Formula, Space group, Case, Theory, Result
hexagonal Hf₃SiN₂, "P6₃/mmc, No. 194", spin-orbit: if heavy, "the Boltzmann equation for a metal (on r2SCAN's electron-phonon coupling, with PBEsol's spin-orbit correction)", "phonon-limited resistivity at 300 K in r2SCAN, with any correction for spin-orbit coupling 36.64 μΩ cm; phonon-limited resistivity at 300 K along the best direction 36.62 μΩ cm; ratio of the highest to the lowest resistivity by direction 1.00; mean free path of electrons at 300 K in r2SCAN, with any correction for spin-orbit coupling 4.7 nm; Drude lifetime of the electrons at 300 K in r2SCAN, with any correction for spin-orbit coupling 7.4 fs; resistivity at 300 K of a square wire 8 nm wide in r2SCAN, with any correction for spin-orbit coupling 51.5 μΩ cm"
HfIr2, Cmmm, spin-orbit: if heavy, "the Boltzmann equation for a metal (on r2SCAN's electron-phonon coupling, with PBEsol's spin-orbit correction)", "phonon-limited resistivity at 300 K in r2SCAN, with any correction for spin-orbit coupling 17.74 μΩ cm; phonon-limited resistivity at 300 K along the best direction in r2SCAN, with any correction for spin-orbit coupling 14.02 μΩ cm; ratio of the highest to the lowest resistivity by direction in r2SCAN, with any correction for spin-orbit coupling 2.38; mean free path of electrons at 300 K in r2SCAN, with any correction for spin-orbit coupling 6.9 nm; Drude lifetime of the electrons at 300 K in r2SCAN, with any correction for spin-orbit coupling 12.0 fs; resistivity at 300 K of a square wire 8 nm wide in r2SCAN, with any correction for spin-orbit coupling 22.6 μΩ cm"
trigonal La₆N₅, "P-3m1, No. 164", spin-orbit: if heavy, "phonons alone in r2SCAN, at 300 K", "phonon-limited resistivity at 300 K in r2SCAN, with any correction for spin-orbit coupling 106.63 μΩ cm; mean free path of electrons at 300 K in r2SCAN, with any correction for spin-orbit coupling 3.7 nm"
tetragonal NaPtGe₂As, "I4mm, No. 107", spin-orbit: if heavy, "the Boltzmann equation for a metal (on r2SCAN's electron-phonon coupling, with PBEsol's spin-orbit correction)", "phonon-limited resistivity at 300 K in r2SCAN, with any correction for spin-orbit coupling 56.53 μΩ cm; phonon-limited resistivity at 300 K along the best direction in r2SCAN, with any correction for spin-orbit coupling 55.63 μΩ cm; ratio of the highest to the lowest resistivity by direction in r2SCAN, with any correction for spin-orbit coupling 1.05; mean free path of electrons at 300 K in r2SCAN, with any correction for spin-orbit coupling 4.4 nm; Drude lifetime of the electrons at 300 K in r2SCAN, with any correction for spin-orbit coupling 6.1 fs; resistivity at 300 K of a square wire 8 nm wide in r2SCAN, with any correction for spin-orbit coupling 80.5 μΩ cm"